Task: estimate the r²SCAN result for orthorhombic BiCa2O6V [Cmc2_1].
Answer: ε_inf 3.85, lowest optical phonon frequency ω_opt(Γ) 71 cm^-1, highest zone-centre vibrational frequency including the LO shift 876 cm^-1 and average polar-mode frequency ⟨ω⟩ 162 cm^-1

Q: What does HSE give for BiNbO4 [P2/c]?
A: The ε_inf is 5.81, the lowest optical phonon frequency ω_opt(Γ) is 46 cm^-1 and the highest zone-centre vibrational frequency including the LO shift is 800 cm^-1.